DFT results

Compound & System & Functional & Remark & Smallest bonded Si–H distance [Å] & Maximum bond distance r$_{max}$(Si–H) [Å] & Si(adsorbate)-Ge(surface) bond distance [Å] & Height h above the top non-H atom of the adsorbate-free slab [Å] \\
\hline
pristine Si$_{0.5}$Ge$_{0.5}$(100) with buckled dimers in a p(2×2) arrangement & Si atom (in SiH3; bonded to 3 H, and to Ge of the surface) of reacted trisilylamine (split into SiH3 (on Ge) and H6NSi2 (on Si)), coverage = 0.82/nm2 & r2SCAN+rVV10 & one random arrangement of the alloy; other products may be lower & 1.48 & 1.49 & 2.38 & 1.7 \\